Calculated properties

thermal ALD of Co on Co(0001) from CoH(PF3)4, then H2O2, doses: 10 Pa for 2 s then 100 Pa for 10 s, with 5 s purges by a mean-field microkinetic model on rev-vdW-DF2 (worse than guessing on published processes) (remark: this model missed its lab check; may miss an oxide, with no Hubbard U; no growth of Co, with solid Co3O4 favoured; that may be false, as this functional puts deposition too far uphill; the precursor alone deposits more if its residues can form a compound) -> net GPC (Co, 300 °C) 0.00 atoms/nm², net GPC (Co, 400 °C) 0.00 atoms/nm²
thermal CoSi₂ ALD with the precursor [Co(tmeda)Cl₂] pulsed before the co-reactant SiH₂Cl₂ on the mixed Co–Si termination of CoSi₂(110), doses: 10 Pa for 2 s then 100 Pa for 10 s, with 5 s purges, tmeda: tetramethylethylenediamine by a mean-field microkinetic model on rev-vdW-DF2 (worse than guessing on published processes) (remark: this model missed its lab check; growth from the precursor alone may be false; the model has no sink for the precursor's carbon, so any that stays limits growth; some by-products' volatility is assumed; saturation is unsure, as dense layers rebuild the surface; self-limited growth; the amount may depend on the film's assumed reach) -> net GPC (Co, 300 °C) 10 atoms/nm², net GPC (Si, 300 °C) 20 atoms/nm²